Relaxed structures from a DFT study of a free-standing 1.19 nm thick (0001) film of Co (P63/mmc); 6 atomic layers, with 9.6 N atoms/nm² adsorbed in an ordered layer on the top face

They can include metastable forms, forms that only their symmetry keeps from distorting, and reference structures, such as a clean host or a free molecule. Many lattices were held, and may come from another functional.

A film (12 Co and 1 N atoms, net moment 17.4 μB), relaxed in PBEsol:
13
Lattice="3.681 2.1252 0 -1.227 2.1252 0 0 0 24.9" pbc="T T F"
Co 0.016 1.423 7.539
Co 1.243 3.548 7.542
Co 0.016 2.84 9.465
Co 2.468 2.839 9.462
Co 0.009 1.419 11.466
Co 1.233 3.543 11.478
Co 0.001 2.831 13.434
Co 2.46 2.834 13.448
Co 0.003 1.416 15.431
Co 1.231 3.541 15.411
Co -0.038 2.809 17.392
Co 2.461 2.835 17.462
N 1.153 3.497 18.435

A film (12 Co and 1 N atoms, net moment 17.4 μB), relaxed in PBEsol:
13
Lattice="3.681 2.1252 0 -1.227 2.1252 0 0 0 24.9" pbc="T T F"
Co 0.089 1.471 7.579
Co 2.543 1.47 7.579
Co 1.317 0.763 9.506
Co 2.545 2.889 9.501
Co 0.09 1.471 11.507
Co 2.544 1.471 11.505
Co 1.325 0.767 13.49
Co 2.545 2.888 13.481
Co 2.556 1.478 15.443
Co 0.091 1.472 15.457
Co 1.308 0.757 17.441
Co 2.489 2.856 17.559
N 0.146 0.087 18.517
